Calculated properties

Q: What does r2SCAN give for Hf3WC4 [#166]?
A: The magnetic moment per atom is 0.00 μB per atom.